Calculated properties

formula; system; theory; remark; ⁷¹Ga quadrupole coupling C_Q (eQV_zz/h) [MHz]
a-GaZnO (Ga:Zn = 5:1); "Ga atom (bonded to 4 O; to 5 O without the defect; 3.87 Å from the defect) at an O vacancy holding one H (charge -1; as H on metal; the missing O was bonded to 3 Ga; nearest metals Ga at 1.9 Å, Ga at 2.0 Å, Ga at 2.5 Å, Ga at 2.9 Å and Zn at 3.0 Å)"; HSE06 on r2SCAN geometries; "such values missed their lab check; a learned potential made the glass; metals trap two of the electrons; includes a lasting rearrangement of the glass"; 23.6
a-GaZnO (Ga:Zn = 2:1); "Ga atom (bonded to 4 O; 2.97 Å from the defect) at an O vacancy holding one H (charge +1; as H on metal; the missing O was bonded to 2 Ga and 1 Zn; nearest metals Ga at 1.7 Å, Zn at 1.8 Å, Ga at 3.0 Å, Zn at 3.3 Å and Ga at 3.5 Å)"; HSE06 on r2SCAN geometries; "such values missed their lab check; a learned potential made the glass"; 17.9
amorphous In-Ga oxide (In:Ga = 1:5); Ga atom (bonded to 4 O at 1.82 to 1.93 Å), defect-free, quenched sample 7; HSE06 on r2SCAN geometries; "such values missed their lab check; a learned potential made the glass; the sign means little, as η is near 1"; 22.8